{"formula": "Pd3Bi2Se2", "sg": "C2/m", "case": "(010) plane strained biaxially by +3%", "xc": "PBE", "average volume per atom [A^3/atom]": 24}
{"formula": "Al2ZrO5", "sg": "Cmcm", "case": "+3% biaxial strain in the (001) plane", "xc": "PBEsol", "calculated band gap [eV]": 4.6}
{"formula": "TaMoN2", "sg": "Pmm2", "xc": "MACE-MPA-0 (machine-learned potential)", "ΔEf [eV per atom]": -0.7}
{"formula": "Cd3Se3O10", "sg": "P21", "case": "-4.5% biaxial strain in (010), no Poisson relaxation", "xc": "PBEsol", "mean in-plane stress (negative in compression) [GPa]": -6.704}
{"formula": "SiC (silicon carbide)", "sg": "P3m1", "case": "strained +1.12% in shear between [0001] and [1-100]", "xc": "MACE-MPA-0 (machine-learned potential)", "E(ε) − E(0) [meV atom⁻¹]": 0.560, "shear stress τ [GPa]": 1.520}
{"formula": "Sn3Si3N8", "sg": "C2", "xc": "r²SCAN", "remark": "doubtful", "directionally averaged hole effective mass (harmonic mean) [m₀]": 1.532}
{"formula": "WMoSi4", "sg": "P2", "xc": "AM05", "average volume per atom [A^3/atom]": 13}
{"formula": "Zr2Ti3N5", "sg": "R-3m", "case": "(0001) plane strained biaxially by +1%", "xc": "PBE", "average volume per atom [A^3/atom]": 11}
{"formula": "Cs4InVP4", "sg": "I222", "case": "strained +4.5% in shear between [010] and [100]", "xc": "r2SCAN0", "remark": "doubtful: the step to a band edge, which was taken from another method's bands, may not hold here", "calculated band gap [eV]": 2.2}
{"formula": "NaLiMg2F6", "sg": "Amm2", "case": "(100) plane strained biaxially by -2%", "xc": "HSE06@PBE", "calculated band gap [eV]": 9.7}
{"formula": "HfTiO4 (hafnium titanate)", "sg": "Pmn21", "xc": "PBEsol", "effective mass of electrons [m₀]": 1.01}
{"formula": "Sn6GeSi9", "sg": "R3m", "case": "-0.5% uniaxial strain along [11-20]", "xc": "PBE", "E(ε) − E(0) [meV atom⁻¹]": 0.217, "σ_uniaxial (tensile > 0) [GPa]": -0.518}